| Crystal | System | Theory | Remark | ²H quadrupole coupling C_Q (eQV_zz/h) [MHz] | Quadrupole asymmetry parameter η |
|---|---|---|---|---|---|
| amorphous InGaZnO4 of low density (5.53 g/cm³) | H atom (neighbours Ga at 1.59 Å (which has 3 O), Zn at 1.93 Å (2 O); nearest O at 2.77 and 2.80 Å) at an O vacancy holding one H (charge -1; as H on metal; the missing O was bonded to 1 Ga and 2 Zn; nearest metals Ga at 1.8 Å, Zn at 2.1 Å, Zn at 2.6 Å, In at 2.9 Å and Ga at 3.1 Å) | HSE06 on r²SCAN geometries | such values missed their lab check, which had only other elements; a learned potential made the glass; the structure isn't a minimum in HSE06; it may ionize in a larger cell; metals trap two of the electrons, and in HSE06 such forms are almost never as stable as charge +1; includes a lasting rearrangement of the glass | 0.069 | 0.29 |
| a-In–Ga–Zn–O with cation ratio In:Ga:Zn = 2:1:1 | H atom (neighbours Ga at 1.62 Å (which has 3 O), In at 2.02 Å (5 O); nearest O at 2.56 and 2.67 Å) at an O vacancy holding one H (charge +1; as H on metal; the missing O was bonded to 1 In and 2 Ga; nearest metals Ga at 1.8 Å, In at 2.0 Å, Ga at 2.7 Å, Zn at 3.2 Å and In at 3.3 Å) | r2SCAN | such values missed their lab check, which had only other elements; a learned potential made the glass | 0.070 | 0.25 |